a substitutional silicon defect (Si_C) near the SiO<sub>2</sub>-on-SiC interface (4H polytype, (1-100) plane) (in 4H-SiC, 5.6 Å from interface 2, site coordinated by 4 Si) was studied in HSE (remark: one site in one model; this method missed its lab check), where its vertical +1-to-0 level measured from the valence band maximum of 4H-SiC equals 0.71 eV, its E<sub>relax</sub> after vertical transition (+1 → 0) equals 0.37 eV, its vertical 0-to-+1 level measured from the valence band maximum of 4H-SiC equals 0.05 eV, its E<sub>relax</sub> after vertical transition (0 → +1) equals 0.29 eV and its mass-weighted atomic displacement on charge capture or emission, ΔQ (+1/0) equals 1.0 amu^½ Å.
Al substituting for Si at the coincidence interface of tetragonal MoSi2(110) with O-terminated α-quartz SiO2(0001) (substituting on the most compressed Si site, one solute atom per 1.59 nm², matched at 9:7 surface cells, rotated by 19°, SiO2 strained by 4.4% and 4%) was studied in r²SCAN (remark: not checked against measurements; an idealized interface, with no sites tried inside the SiO2; the partner has distorted), where its segregation energy from substitutional solution in the MoSi<sub>2</sub> bulk (negative when the solute is bound) equals -0.37 eV.
the reaction Ni(CH2CHCH2)2* → Ni(CH2CHCH2)* + CH2CHCH2* on Al-terminated Ni2Al3(10-11) was studied in RPBE//rev-vdW-DF2, where its E<sub>TS</sub> − E<sub>IS</sub>, with the adsorbed reactant as initial state equals 0.18 eV and its apparent activation energy relative to the gas-phase reactant equals -1.96 eV.
O-deficient site (V_O) with 2 H added, close to the a-SiO<sub>2</sub>/a-InGaZnO<sub>4</sub> interface (d<sub>int</sub> = 5.6 Å (in a-SiO<sub>2</sub>, from interface #2)) was studied in r²SCAN (remark: one site in one model; the passivant doesn't stay bonded at the defect; its depth differs with its charge; this method missed its lab check), where its oxygen-hydrogen bond length, charge state +4 equals 0.967 angstrom, its harmonic-approximation O-H stretch wavenumber ν̃ at q = +4 equals 3746 cm-1, its anharmonic oxygen-hydrogen stretching wavenumber, charge +4 equals 3578 cm-1, its harmonic O-D stretching-mode wavenumber in the +4 charge state equals 2727 cm-1 and its anharmonic O–D stretching-mode wavenumber (q = +4) equals 2637 cm-1.
the gas-phase abstraction Cu(Me-amd) + NH2 → Cu(CH3NC(CH3)NCH2) + NH3 (Me-amd: N,N'-dimethylacetamidinate) was studied in ωB97M-V//ωB97X-D3(BJ), where its Eckart transmission coefficient for the highest-energy transition state at 100 °C equals 1, its Eckart transmission coefficient for the highest-energy transition state at 200 °C equals 1, its Eckart transmission coefficient for the highest-energy transition state at 300 °C equals 1 and its Eckart transmission coefficient for the highest-energy transition state at 400 °C equals 1.
Within LAK on r²SCAN geometries, an O atom (bonded to 1 In and 2 Ga; 3.40 Å from the defect) at interstitial H (charge +1; as a hydroxyl; nearest metals In at 2.5 Å, In at 2.6 Å, In at 2.7 Å, Ga at 2.8 Å and Ga at 2.8 Å) in amorphous ternary oxide containing indium and gallium in a mole ratio of 1 to 1 (remark: such values missed their lab check; a learned potential made the glass; includes a lasting rearrangement of the glass) is found to have a ¹⁷O C_Q of 3.94 MHz.
Within r²SCAN on HSE06 geometries, substitutional Rh on the Ti site in tetragonal strontium titanium oxide (charge 0, spin 1/2, about C1 symmetry, nucleus: O with 1 Rh at 1.93 Å, 1 Ti at 2.02 Å and 3 Sr at 2.65 to 2.75 Å, 1.93 Å from the atom with the most spin) (remark: some of the distortion may be the host's own; in a test radical the isotropic part was over 25% off the all-electron value) is found to have an a<sub>iso</sub>(¹⁷O) of -13.3 MHz and a ¹⁷O dipolar hyperfine coupling T (A∥ = a<sub>iso</sub> + 2T) of -17.8 MHz.
Within PBEsol+SOC + Landauer transport, C at the Σ3 (111)[1-10] symmetric tilt grain boundary (coherent twin) in fcc Ir (interstitial, 3.12 solute atoms per nm²) (remark: the same calculation in r2SCAN missed its lab check on pure metals' clean boundaries; the solute hardly binds there; the solute's site lies off the boundary plane; may not be converged) is found to have a solute-induced increase in specific grain boundary resistance of 0.106 fΩ m², an ASR (area-specific resistance) of 0.243 fΩ m², an electron reflection coefficient R (mean) of 30.6 % and an area-normalized Landauer conductance of 1.258 ×10¹⁵ S/m².
Within HSE, a complex of substitutional Ca on the Ga site and substitutional Cd on the Ga site in wurtzite gallium(III) nitride in P6<sub>3</sub>mc (total magnetization (μB): 1 for q = -1, 0 for q = -2, metastable minimum for q = -2) (remark: the pair isn't bound at some charges; such values missed their lab check) is found to have a Franck–Condon relaxation energy in charge state -1 after a vertical transition from charge state -2 of 0.49 eV, a Huang–Rhys factor S for relaxation in charge state -1 from the geometry of charge state -2 of 14, an effective phonon energy at charge -1, -1/-2 configuration coordinate of 28 meV, a Franck–Condon relaxation energy in charge state -2 after a vertical transition from charge state -1 of 0.56 eV, a Huang–Rhys factor S for relaxation in charge state -2 from the geometry of charge state -1 of 16 and an effective phonon energy at charge -2, -1/-2 configuration coordinate of 30 meV.
isolated Re atom on defective free-standing ML 1T-HfS<sub>2</sub> (one V_S, upper S sublayer) (saddle-point geometry for through-sheet diffusion) was studied in r²SCAN+rVV10, where its height above the mid-plane of the sheet equals 0.03 angstrom, its Re Bader charge equals -0.33 e, its Hirshfeld spin population of Re, N↑ − N↓ equals 0.44 μB, its total magnetic moment equals 1 μB, its nearest-neighbor Re–Hf distance equals 2.40 angstrom and its nearest-neighbor Re–S distance equals 2.42 angstrom.
Within GGA-PBEsol, Mg_Si at the (112)[1-10] symmetric tilt grain boundary in C11b MoSi<sub>2</sub> (area per solute atom of 0.82 nm²) (remark: not checked against measurements) is found to have a Rice-Wang change in cleavage work per impurity atom (negative when embrittling), impurity at its minimum-energy site on either cleaved surface of -0.81 eV.
the aqueous cleavage of the Si-Si bond of SiH-Si at a corner of a ten-atom cage cut from silicon and capped with H, as on a (111) face (a cluster model of silicon) by water (helped by NH3) (explicit solvation by 3 extra waters, 1 molar etchant, direct channel, not via an adduct) was studied in ωB97M-V/SMD//B3LYP-D4 (remark: this method missed its lab check), where its gas-phase electronic term ΔE‡_gas of the Gibbs energy of activation at 25 °C equals 53.5 kJ mol⁻¹, its contribution of implicit solvation to the free energy of activation at 25 °C equals -12.6 kJ mol⁻¹, its zero-point correction to the Gibbs free energy barrier at 25 °C equals -5.7 kJ mol⁻¹, its thermal correction to ΔH‡ at 25 °C (ZPE not included) equals -0.1 kJ mol⁻¹ and its entropic component of the activation free energy (−TΔS, 25 °C) equals 53.6 kJ mol⁻¹.
the gas-phase insertion MoCp2Cl2 + SiF2 → Mo(SiClF2)Cp2Cl was studied in transition-state theory with Eckart tunneling on PBE0-D3(BJ)//ωB97X-D3(BJ) (remark: the same calculation in ωB97M-V missed its lab check on rates; spin-contaminated; may be far slower at low pressure), where its base-10 logarithm of the limiting high-pressure rate constant k<sub>∞</sub> in cm³ molecule⁻¹ s⁻¹ at 100 °C equals -17.7, its base-10 logarithm of the limiting high-pressure rate constant k<sub>∞</sub> in cm³ molecule⁻¹ s⁻¹ at 200 °C equals -17.4, its base-10 logarithm of the limiting high-pressure rate constant k<sub>∞</sub> in cm³ molecule⁻¹ s⁻¹ at 300 °C equals -17.1 and its base-10 logarithm of the limiting high-pressure rate constant k<sub>∞</sub> in cm³ molecule⁻¹ s⁻¹ at 400 °C equals -16.8.
An O atom (bonded to 3 In and 1 Ga; 3.04 Å from the defect) at an O vacancy (charge +2; the missing O was bonded to 2 In and 1 Ga; nearest metals In at 2.0 Å, In at 2.3 Å, Ga at 2.5 Å, In at 3.1 Å and In at 3.4 Å) in non-crystalline In–Ga–Zn oxide with [In]:[Ga]:[Zn] = 2:1:1 was studied in r²SCAN (remark: such values missed their lab check; a learned potential made the glass; includes a lasting rearrangement of the glass), where its ¹⁷O C_Q equals 1.93 MHz and its asymmetry parameter of the nuclear quadrupole interaction equals 0.84.
An O atom (bonded to 4 In at 2.17 to 2.30 Å) in amorphous ternary oxide containing indium and zinc in a mole ratio of 5 to 1 (quenched, defect-free, sample ID 6) was studied in r²SCAN (remark: such values missed their lab check; a learned potential made the glass), where its ¹⁷O C_Q equals 3.45 MHz and its asymmetry parameter of the nuclear quadrupole interaction equals 0.61.
Within LC-ωPBE-D3(BJ)/SMD//B3LYP-D4, the aqueous reaction of HF with SiF<sub>3</sub>–NHSiH<sub>3</sub> (a molecular model of silicon nitride) to cleave the Si–N linkage (4 additional explicit H₂O, etchant at 1 mol L⁻¹, associative reaction path) (remark: this method missed its lab check; ωB97M-V's Si-N barriers are far below those from measured etch rates) is found to have a largest free energy barrier at 25 °C measured from the reactants or any preceding minimum of 48.9 kJ mol⁻¹ and a log10 of the Eyring rate constant per bond (s⁻¹) at 25 °C and 1 M etchant of 4.2.
The band of the antisymmetric Mo-Cl stretch of Cl bonded to Co and Mo (one mode per cell) at the reacting site after the step MoCl5 → MoCl4* + Cl* on clean Co(0001) (0.8 nm² surface cell) was studied in rev-vdW-DF2 (remark: the product may have lower forms), where its average length of the stretching bonds equals 2.402 angstrom.
Within ωB97X-D3(BJ), the gas-phase oxidative addition NbCp(CO)3 + HI → NbHCpI(CO)3 is found to have a Hirshfeld charge of the niobium atom in the product of 0.34 e.
the aqueous cleavage of the Ta-O bond of TaO(OH)2-OTaO(OH)2 (a cluster model of Ta2O5) by H3PO4 (no further explicit waters, etchant at 1 mol/L, a path on which the metal first binds the new group) was studied in ωB97M-V/C-PCM//B3LYP-D4 (remark: this method missed its lab check; includes the metal's uptake of water; the metal may hold too few waters; forms with a further bridge, which can be much lower, were left out), where its ΔG of the product complex vs. separated reactants (25 °C) equals -3.4 kJ mol⁻¹.
Within HSE06 ΔSCF on r²SCAN geometries, an O atom (neighbours Zn at 1.84 Å (which has 4 O), Ga at 1.96 Å (4 O), In at 2.11 Å (5 O), Zn at 2.16 Å (5 O); 2.35 Å from the defect) at interstitial H (charge -1; as H on metal; nearest metals Ga at 1.8 Å, In at 2.1 Å, Ga at 2.5 Å, Zn at 2.6 Å and Ga at 2.6 Å) in non-crystalline In–Ga–Zn oxide with [In]:[Ga]:[Zn] = 1:3:2 (remark: not checked against measurements; a learned potential made the glass; usually not the lowest form at this charge; without the cell's charged background, about 0.2 eV higher per unit of positive charge) is found to have an O 1s chemical shift in binding energy, referenced to the average of all O sites in the defect-free film of -0.74 eV.
Within harmonic transition-state theory on optB88-vdW//rev-vdW-DF2, the reaction (CH3)2NNH2* → N(CH3)2* + NH2* on Rh(111) precovered with 1.3 hfac per nm² (1.57 nm² cell, hfac: hexafluoroacetylacetonate) (remark: the same calculation in rev-vdW-DF2 missed its lab check on clean surfaces' barriers; any barrier to entering the layer is left out; may be too fast, as any rise to the separated fragments isn't counted) is found to have a log10 of the reactive sticking coefficient at 300 °C, neglecting site blocking by the layer of 0.0.
one Cl atom on free-standing h-BN monolayer with a V<sub>4</sub> pore (one N plus three neighbours removed) whose 6 rim atoms each bond one H was studied in r²SCAN+rVV10 (remark: r2SCAN+rVV10 missed the one such barrier measured), where its E<sub>TS</sub> for permeation (relative to the free atom) equals 0.35 eV, its permeation transition-state energy relative to ½ Cl<sub>2</sub> equals 1.64 eV and its energy at the transition state for passing through, with respect to adsorption on the pristine sheet equals 0.99 eV.
Within HISS, substitutional Ni on the La site in hexagonal lanthanum(III) oxide (total magnetization (μB): 2 for q = -1, 1 for q = -2, metastable minimum for q = -2) (remark: it has rearranged away from the named sites; this method missed its lab check) is found to have a (-/2-) defect level above the top of the valence band of 4.20 eV and a (-/2-) defect level below the bottom of the conduction band of 1.69 eV.
Within HSE06 on r²SCAN geometries, an O atom (bonded to 3 Ga; 2.52 Å from the defect) at an O vacancy (charge +2; the missing O was bonded to 2 In and 2 Ga; nearest metals Ga at 1.7 Å, Ga at 2.2 Å, In at 2.5 Å, In at 2.9 Å and Ga at 3.1 Å) in amorphous In-Ga oxide (In:Ga = 1:5) (remark: such values missed their lab check; a learned potential made the glass; includes a lasting rearrangement of the glass) is found to have a ¹⁷O C_Q of 3.78 MHz.
Within r²SCAN on HSE06 geometries, a complex of a substitutional B atom and a substitutional Te atom in elemental silicon-I (charge 0, spin 1/2, about Cs symmetry, nucleus: Si with 4 Si at 2.36 Å, 8.13 Å from the atom with the most spin) (remark: the cell is far too small for this state; sensitive to the k-mesh; the isotropic part lacks core polarization) is found to have an isotropic hyperfine constant a(²⁹Si) of -17.8 MHz and an axial component b of the ²⁹Si hyperfine tensor (A∥ = a + 2b) of -0.21 MHz.
the reaction MoO2Br2* → MoOBr2* + O* on Mo(110) precovered with 23.2 B per nm² (1.12 nm² cell) was studied in harmonic transition-state theory on optB88-vdW//rev-vdW-DF2 (remark: the same calculation in rev-vdW-DF2 missed its lab check on clean surfaces' barriers; may be too fast, as any rise to the separated fragments isn't counted), where its log10 of the fraction of gas-phase collisions with the surface that lead to reaction at 300 °C equals 0.0.
Within DD-r²SCAN, a complex of substitutional Be on the In site and substitutional N on the P site in zinc-blende indium(III) phosphide in F-43m (most stable configuration of each charge state) is found to have a defect relaxation volume in charge state +2 at E<sub>F</sub> = E<sub>VBM</sub> of 15.0 Å3, a relaxation volume in charge state +2 with the Fermi level at the conduction band minimum of 43.1 Å3, a min. slope of formation energy vs. (001) biaxial tensile strain across orientational variants of the defect, q = +2, E<sub>F</sub> = VBM of -92 meV/%, a max. slope of formation energy vs. (001) biaxial tensile strain across orientational variants of the defect, q = +2, E<sub>F</sub> = VBM of 3 meV/%, a lowest slope of formation energy vs. tensile strain among defect orientations, uniaxial stress along [110], charge +2, Fermi level at the valence band maximum of -59 meV/% and a formation energy change per unit tensile strain under [110] uniaxial stress, highest value over orientations, q = +2, E<sub>F</sub> at the valence band maximum of 23 meV/%.
Within HSE, missing Al atom near the interface of an Al<sub>2</sub>O<sub>3</sub> film on Al<sub>0.25</sub>Ga<sub>0.75</sub>N(0001) (4.1-Å depth in Al<sub>0.25</sub>Ga<sub>0.75</sub>N relative to interface 2, (000-1) (N-polar) Al<sub>0.25</sub>Ga<sub>0.75</sub>N face adjoining Al<sub>2</sub>O<sub>3</sub>, bonded to 4 N atoms) (remark: one site in one model; the defect moves or rebonds away from this site; this method missed its lab check) is found to have an isotropic 14N hyperfine splitting constant of the atom bearing the most spin density, in the +4 charge state of 33.8 MHz.
An O atom (bonded to 2 In and 1 Ga; to 1 In, 1 Ga and 2 Zn without the defect; 2.87 Å from the defect) at an O vacancy (charge +2; the missing O was bonded to 2 In, 1 Ga and 1 Zn; nearest metals Ga at 1.6 Å, Zn at 2.1 Å, In at 2.6 Å, In at 2.8 Å and Zn at 3.4 Å) in non-crystalline In–Ga–Zn oxide with [In]:[Ga]:[Zn] = 2:1:2 was studied in r²SCAN (remark: not checked against measurements; a learned potential made the glass; without the cell's charged background, about 0.2 eV higher per unit of positive charge; with the core hole its sign may differ), where its initial-state O 1s binding energy relative to the average for oxygen in the defect-free film equals -0.06 eV and its initial-state ΔBE(O 1s) vs. the same atom without the defect equals -0.12 eV.
Within PBEsol ΔSCF on r²SCAN geometries, a complex of substitutional Ti on the Hf site and a Hf-site vacancy in zircon-type hafnium orthosilicate (charge 0, atom: Ti with 7 O at 1.84 to 2.18 Å, part of the defect) (remark: such values missed their lab check, which had only other elements) is found to have a Ti 2p core-level shift with respect to Ti_Hf in the 0 charge state of -0.26 eV.
Within PBEsol on HSE06 geometries, Ga on Al's site next to a vacancy of N in wurtzite AlN in P63mc (charge 0, spin 1/2, about C1 symmetry, nucleus: N with 4 Al at 1.88 to 1.90 Å, 4.79 Å from the atom with the most spin) is found to have an a<sub>iso</sub>(¹⁴N) of 16.0 MHz, a dipolar hyperfine coupling T of ¹⁴N (A∥ = A<sub>iso</sub> + 2T) of 1.69 MHz, a ¹⁴N NQCC of -0.12 MHz and a Voronoi atomic spin population ρ of 0.041 electrons.
An O atom (neighbours In at 2.11 Å (which has 5 O), In at 2.23 Å (5 O), In at 2.25 Å (6 O), In at 2.30 Å (6 O); 3.38 Å from the defect) at an O vacancy holding one H (charge +1; as H on metal; the missing O was bonded to 4 In; nearest metals In at 2.2 Å, In at 2.3 Å, In at 2.3 Å, In at 2.4 Å and In at 3.6 Å) in amorphous ternary oxide containing indium and gallium in a mole ratio of 3 to 1 was studied in LAK ΔSCF on r²SCAN geometries (remark: not checked against measurements; a learned potential made the glass; without the cell's charged background, about 0.2 eV higher per unit of positive charge), where its O 1s chemical shift in binding energy, referenced to the average of all O sites in the defect-free film equals 0.19 eV.